Simulation summary

monoclinic HfO$_{2}$, arsenic dopant on an oxygen site, oxygen site having 3 hafnium neighbours, mean distance 2.08 Å, excess of spin-up over spin-down worth 1 μB at charge +2 and 0 μB at charge +1, charge +1 relaxed to a metastable form | DD-r2SCAN (remark: it has rearranged away from the named sites; one charge is never the lowest (negative U)) | transition level above valence band (+2/+1): 3.19 eV | transition level below conduction band (+2/+1): 3.39 eV
4H-SiC in P63mc, O on C's site next to interstitial H, in its lowest form at each charge | HSE06 (remark: its two charges lie on unlike sites or axes; not checked against measurements) | transition level above valence band (+1/-1): 2.93 eV | pressure coefficient of the transition level's height above the valence band (+1/-1): 5 meV/GPa | pressure coefficient of the transition level's depth below the conduction band (+1/-1): -2 meV/GPa
beta-Si$_{3}$N$_{4}$ in P6$_{3}$/m, silicon–vacancy defect pair (Si$_{N}$–V$_{N}$), 3-fold Si-coordinated N site (mean distance 1.73 Å) and 3-fold Si-coordinated N site (mean distance 1.74 Å), total magnetic moment 1 μB for q = +1 and 0 μB for q = 0, metastable configuration for q = +1 | HISS (remark: this method missed its lab check) | transition level above valence band (+1/0): 1.95 eV | transition level below conduction band (+1/0): 4.68 eV